{"formula": "Lu1 Na1 S1 Se1", "sg": "I41md", "case": "neutral sulfur vacancy, 32 atoms per supercell, pure elements as reference", "xc": "GGA-PBE", "ΔE_f [eV]": 4.45}
{"formula": "Au1 Tl2", "sg": "I4/mcm", "case": "(101) face, 4.4-Å-thick slab", "xc": "GGA-PBE", "WF [eV]": 3.55}
{"formula": "Zr2CN", "sg": "R-3m", "case": "neutral C vacancy, 28-atom cell, from the pure elements", "xc": "GGA-PBEsol", "ΔE_f [eV]": 1.50}
{"formula": "D022 NbAl3", "sg": "I4/mmm", "case": "(100) face, 7.7-Å-thick slab", "xc": "r²SCAN", "theoretical band gap [eV]": 0.00, "observed": "bulk NbAl3 (tI8 (Al3Ti type), I4/mmm): band gap 0 eV (a metal, no gap)"}